Calculated properties

Q: What does PET-MAD-S 1.6 (machine-learned potential) give for Ta5Sn3 [I4/mcm]?
A: The bulk modulus is 162 GPa.